DFT results

Within DD-PBE0 on HSE06 geometries, the zinc-zinc pair (Zn_{Ga}–Zn_{Ga}) in beta-Ga2O3 [C2/m] (charge -1, spin 1/2, on the Ga site with 4 O at a mean 1.84 Å and the Ga site with 4 O at a mean 1.84 Å, about Cs symmetry, nucleus: Ga with 6 O at 1.93 to 2.08 Å, 1.97 Å from the atom with the most spin) (remark: the isotropic part lacks core polarization) is found to have a ⁶⁹Ga isotropic hyperfine coupling of -66.6 MHz and an anisotropic part (A∥ − a_iso)/2 of the ⁶⁹Ga hyperfine interaction of 0.58 MHz.
Within r2SCAN on HSE06 geometries, As on N's site next to Mn on Ga's site in wurtzite GaN [P63mc] (charge +1, spin 3/2, about Cs symmetry, nucleus: Ga with 4 N at 1.93 to 1.95 Å, 3.29 Å from the atom with the most spin, mean of 2 alike) (remark: the isotropic part lacks core polarization; in a test radical the isotropic part was over 25% off the all-electron value) is found to have a ⁶⁹Ga isotropic hyperfine coupling of 24.0 MHz and an anisotropic part (A∥ − a_iso)/2 of the ⁶⁹Ga hyperfine interaction of 1.69 MHz.
The sulfur-gallium pair (S_{As}–Ga_{As}) in cubic GaAs (charge +1, spin 1, about Cs symmetry, nucleus: Ga with 3 As at 2.43 to 2.47 Å and 1 Ga at 2.52 Å, 2.52 Å from the atom with the most spin, mean of 2 alike) was studied in HSE06 (remark: the ground state is unsure; the isotropic part lacks core polarization), where its ⁶⁹Ga isotropic hyperfine coupling equals 134 MHz and its anisotropic part (A∥ − a_iso)/2 of the ⁶⁹Ga hyperfine interaction equals 30.4 MHz.
Within DD-PBE0 on HSE06 geometries, the vacancy-gallium pair (Va_{Al}–Ga_{Al}) in alpha-Al2O3 (charge -1, spin 1, about C1 symmetry, nucleus: Ga with 6 O at 1.81 to 2.19 Å, part of the defect, 6.56 Å from the atom with the most spin) (remark: the isotropic part lacks core polarization) is found to have a ⁶⁹Ga isotropic hyperfine coupling of -1.12 MHz and an anisotropic part (A∥ − a_iso)/2 of the ⁶⁹Ga hyperfine interaction of 0.12 MHz.